DFT results

r2SCAN run on amorphous indium-zinc oxide (2:1 In:Zn), H atom (neighbours In at 1.74 Å (which has 3 O), In at 2.30 Å (4 O); nearest O at 2.74 and 2.82 Å) at an O vacancy holding one H (charge -1; as H on metal; the missing O was bonded to 3 In; nearest metals In at 1.8 Å, In at 2.1 Å, In at 2.7 Å, In at 3.5 Å and In at 3.6 Å) (remark: such values missed their lab check, which had only other elements; a learned potential made the glass; it may ionize in a larger cell; metals trap two of the electrons, and in HSE06 such forms are almost never as stable as charge +1) finished: C_Q (e²qQ/h) of ²H = 0.067 MHz, asymmetry ηQ of the quadrupole coupling tensor = 0.08
r2SCAN run on amorphous 5:1:6 indium-gallium-zinc oxide, H atom (of a hydroxyl; nearest O at 0.981 and 1.87 Å; its O has Zn at 2.02 Å (which has 4 O), Zn at 2.04 Å (5 O), In at 2.42 Å (5 O)) at interstitial H (charge -1; as a hydroxyl; nearest metals Zn at 2.3 Å, Zn at 2.6 Å, In at 2.7 Å, In at 2.9 Å and In at 2.9 Å) (remark: such values missed their lab check, which had only other elements; a learned potential made the glass; it may ionize in a larger cell; metals trap two of the electrons, and in HSE06 such forms are almost never as stable as charge +1; includes a lasting rearrangement of the glass) finished: C_Q (e²qQ/h) of ²H = 0.247 MHz, asymmetry ηQ of the quadrupole coupling tensor = 0.07
HSE06 on r2SCAN geometries run on amorphous In-Ga-Zn oxide (In:Ga:Zn = 3:2:1), H atom (of a hydroxyl; nearest O at 0.972 and 2.03 Å; its O has In at 2.23 Å (which has 6 O), In at 2.27 Å (6 O), In at 2.27 Å (6 O)) at interstitial H (charge -1; as a hydroxyl; nearest metals In at 2.6 Å, In at 2.6 Å, Ga at 2.7 Å, In at 2.7 Å and Ga at 3.0 Å) (remark: such values missed their lab check, which had only other elements; a learned potential made the glass; it may ionize in a larger cell; metals trap two of the electrons, and in HSE06 such forms are almost never as stable as charge +1) finished: C_Q (e²qQ/h) of ²H = 0.277 MHz, asymmetry ηQ of the quadrupole coupling tensor = 0.04
LAK on r2SCAN geometries run on amorphous indium-gallium oxide (1:5 In:Ga), H atom (neighbours Ga at 1.59 Å (which has 4 O), Ga at 1.87 Å (4 O); nearest O at 2.28 and 2.57 Å) at an O vacancy holding one H (charge +1; as H on metal; the missing O was bonded to 3 Ga; nearest metals Ga at 1.8 Å, Ga at 2.0 Å, Ga at 2.1 Å, Ga at 3.1 Å and Ga at 3.6 Å) (remark: such values missed their lab check, which had only other elements; a learned potential made the glass) finished: C_Q (e²qQ/h) of ²H = 0.093 MHz, asymmetry ηQ of the quadrupole coupling tensor = 0.14
LAK on r2SCAN geometries run on amorphous In-Ga-Zn oxide (In:Ga:Zn = 2:1:1), H atom (neighbours In at 1.79 Å (which has 5 O), In at 1.86 Å (4 O); nearest O at 2.42 and 2.47 Å) at an O vacancy holding two H (charge 0; as two H on metals; the missing O was bonded to 1 In, 2 Ga and 1 Zn; nearest metals Ga at 1.7 Å, Zn at 1.8 Å, In at 2.2 Å, Ga at 3.1 Å and In at 3.7 Å) (remark: such values missed their lab check, which had only other elements; a learned potential made the glass) finished: C_Q (e²qQ/h) of ²H = 0.078 MHz, asymmetry ηQ of the quadrupole coupling tensor = 0.33
r2SCAN run on amorphous indium-gallium oxide (2:1 In:Ga), H atom (of a hydroxyl; nearest O at 0.972 and 2.20 Å; its O has In at 2.12 Å (which has 6 O), Ga at 2.17 Å (6 O), In at 2.52 Å (4 O)) at interstitial H (charge -1; as a hydroxyl; nearest metals In at 2.5 Å, Ga at 2.7 Å, In at 2.8 Å, In at 2.8 Å and Ga at 2.9 Å) (remark: such values missed their lab check, which had only other elements; a learned potential made the glass; it may ionize in a larger cell; metals trap two of the electrons, and in HSE06 such forms are almost never as stable as charge +1; includes a lasting rearrangement of the glass) finished: C_Q (e²qQ/h) of ²H = 0.280 MHz, asymmetry ηQ of the quadrupole coupling tensor = 0.03
r2SCAN run on amorphous indium-zinc oxide (1:3 In:Zn), H atom (neighbours Zn at 1.67 Å (which has 3 O), In at 2.00 Å (3 O); nearest O at 2.41 and 2.56 Å) at an O vacancy holding one H (charge -1; as H on metal; the missing O was bonded to 3 In and 1 Zn; nearest metals In at 1.6 Å, In at 2.0 Å, Zn at 2.3 Å, In at 2.7 Å and In at 3.6 Å) (remark: such values missed their lab check, which had only other elements; a learned potential made the glass; it may ionize in a larger cell; metals trap two of the electrons, and in HSE06 such forms are almost never as stable as charge +1) finished: C_Q (e²qQ/h) of ²H = 0.056 MHz, asymmetry ηQ of the quadrupole coupling tensor = 0.31
HSE06 on r2SCAN geometries run on amorphous 2:1:3 indium-gallium-zinc oxide, H atom (of a hydroxyl; nearest O at 0.973 and 2.18 Å; its O has In at 2.12 Å (which has 4 O), In at 2.32 Å (5 O), In at 2.60 Å (6 O)) at interstitial H (charge +1; as a hydroxyl; nearest metals In at 2.5 Å, In at 2.7 Å, In at 2.8 Å, Zn at 2.9 Å and Zn at 3.1 Å) (remark: such values missed their lab check, which had only other elements; a learned potential made the glass) finished: C_Q (e²qQ/h) of ²H = 0.282 MHz, asymmetry ηQ of the quadrupole coupling tensor = 0.06
HSE06 on r2SCAN geometries run on amorphous In-Ga-Zn oxide (In:Ga:Zn = 1:3:6), H atom (neighbours Zn at 1.69 Å (which has 2 O), Zn at 1.79 Å (3 O); nearest O at 2.52 and 2.61 Å) at an O vacancy with one H 2.9 Å away (charge -1; as H on metal; the missing O was bonded to 1 Ga and 3 Zn; the metals nearest to the vacant site are Zn at 1.7 Å, Ga at 1.7 Å, Zn at 1.7 Å, Zn at 2.6 Å and Zn at 2.9 Å) (remark: such values missed their lab check, which had only other elements; a learned potential made the glass; metals trap two of the electrons, and in HSE06 such forms are almost never as stable as charge +1) finished: C_Q (e²qQ/h) of ²H = -0.038 MHz, asymmetry ηQ of the quadrupole coupling tensor = 0.80
r2SCAN run on amorphous gallium-zinc oxide (5:1 Ga:Zn), H atom (of a hydroxyl; nearest O at 0.981 and 2.06 Å; its O has Ga at 1.84 Å (which has 4 O), Zn at 2.08 Å (4 O)) at interstitial H (charge +1; as a hydroxyl; nearest metals Ga at 2.4 Å, Zn at 2.5 Å, Ga at 3.0 Å, Ga at 3.1 Å and Ga at 3.2 Å) (remark: such values missed their lab check, which had only other elements; a learned potential made the glass) finished: C_Q (e²qQ/h) of ²H = 0.250 MHz, asymmetry ηQ of the quadrupole coupling tensor = 0.05
HSE06 on r2SCAN geometries run on amorphous Ga2O3 (a-Ga2O3), H atom (neighbours Ga at 1.62 Å (which has 3 O), Ga at 1.92 Å (4 O); nearest O at 2.61 and 2.64 Å) at an O vacancy holding two H (charge +2; as one H on metal and a hydroxyl; the missing O was bonded to 3 Ga; nearest metals Ga at 1.7 Å, Ga at 2.1 Å, Ga at 2.9 Å, Ga at 3.3 Å and Ga at 3.4 Å) (remark: such values missed their lab check, which had only other elements; a learned potential made the glass) finished: C_Q (e²qQ/h) of ²H = 0.069 MHz, asymmetry ηQ of the quadrupole coupling tensor = 0.35
LAK on r2SCAN geometries run on amorphous indium-zinc oxide (5:1 In:Zn), H atom (of a hydroxyl; nearest O at 1.009 and 1.62 Å; its O has Zn at 1.96 Å (which has 4 O), In at 2.21 Å (6 O), In at 2.39 Å (6 O)) at interstitial H (charge +1; as a hydroxyl; nearest metals Zn at 2.4 Å, In at 2.6 Å, In at 2.7 Å, In at 2.8 Å and Zn at 2.8 Å) (remark: such values missed their lab check, which had only other elements; a learned potential made the glass) finished: C_Q (e²qQ/h) of ²H = 0.168 MHz, asymmetry ηQ of the quadrupole coupling tensor = 0.02
HSE06 on r2SCAN geometries run on amorphous gallium-zinc oxide (1:2 Ga:Zn), H atom (neighbours Ga at 1.57 Å (which has 3 O); nearest O at 2.80 and 2.81 Å) at interstitial H (charge -1; as H on metal; nearest metals Ga at 1.6 Å, Zn at 2.9 Å, Zn at 3.1 Å, Ga at 3.2 Å and Zn at 3.4 Å) (remark: such values missed their lab check, which had only other elements; a learned potential made the glass; usually not the lowest form at this charge) finished: C_Q (e²qQ/h) of ²H = 0.073 MHz, asymmetry ηQ of the quadrupole coupling tensor = 0.03
LAK on r2SCAN geometries run on amorphous indium-gallium oxide (3:1 In:Ga), H atom (neighbours Ga at 1.86 Å (which has 4 O), In at 1.96 Å (5 O), In at 2.20 Å (5 O); nearest O at 2.46 and 2.52 Å) at an O vacancy holding two H (charge +2; as one H on metal and a hydroxyl; the missing O was bonded to 3 In and 1 Ga; nearest metals Ga at 2.0 Å, In at 2.1 Å, In at 2.2 Å, In at 2.4 Å and In at 3.6 Å) (remark: such values missed their lab check, which had only other elements; a learned potential made the glass) finished: C_Q (e²qQ/h) of ²H = -0.026 MHz, asymmetry ηQ of the quadrupole coupling tensor = 0.78
LAK on r2SCAN geometries run on amorphous Ga-Zn oxide (Ga:Zn = 1:1), H atom (neighbours Ga at 1.65 Å (which has 2 O), Zn at 1.73 Å (3 O); nearest O at 2.62 and 2.63 Å) at an O vacancy holding one H (charge -1; as H on metal; the missing O was bonded to 2 Ga and 1 Zn; nearest metals Ga at 1.2 Å, Ga at 1.7 Å, Zn at 2.7 Å, Ga at 3.5 Å and Zn at 3.6 Å) (remark: such values missed their lab check, which had only other elements; a learned potential made the glass; metals trap two of the electrons) finished: C_Q (e²qQ/h) of ²H = 0.082 MHz, asymmetry ηQ of the quadrupole coupling tensor = 0.25
LAK on r2SCAN geometries run on amorphous indium-gallium oxide (1:2 In:Ga), H atom (of a hydroxyl; nearest O at 0.986 and 1.77 Å; its O has Ga at 2.00 Å (which has 5 O), In at 2.19 Å (5 O), In at 2.40 Å (6 O)) at interstitial H (charge +1; as a hydroxyl; nearest metals Ga at 2.5 Å, In at 2.6 Å, Ga at 2.6 Å, In at 2.7 Å and In at 2.9 Å) (remark: such values missed their lab check, which had only other elements; a learned potential made the glass) finished: C_Q (e²qQ/h) of ²H = 0.227 MHz, asymmetry ηQ of the quadrupole coupling tensor = 0.01